We ran rev-vdW-DF2 on an ordered monolayer of the phosphonic acid C6H6F9O3P (R-PO(OH)2 → RPO3H* + H*, R = 1H,1H,2H,2H-perfluorohexyl, H* on a surface anion) on clean (111) facet of Cu2O (areal density 1.61 nm⁻², 1-molecule supercell) (remark: a non-stoichiometric surface may be more stable; protons moved, so the layer isn't quite the equation's product; includes a rearrangement of the surface) and found that its number of gauche bonds in the tails is 0 per cell, its mean number of bonds to the surface is 1 per molecule and its bond length from the molecule's O to the surface's Cu is 1.84 Å.
We ran optB88-vdW//rev-vdW-DF2 on the reaction CH3CHC* → CH2CHC* + H* on Si-terminated tetragonal MoSi2(112) (remark: not checked against measurements; the surface itself rearranges) and found that its reaction energy (each species adsorbed separately) is -0.50 eV.